Calculated properties

At the r2SCAN+rVV10 level, SF₄ adsorbed on the hydroxylated monoclinic ZrO₂ (-111) surface (4.5 bridging OH/nm²) (molecularly adsorbed at 0.75 per nm²) (remark: at best metastable, as a reacted form is lower in r2SCAN+rVV10) shows a shortest bond from adsorbate F to surface Zr of 2.27 Å and a largest change in S-F bond length on adsorption of 0.230 Å.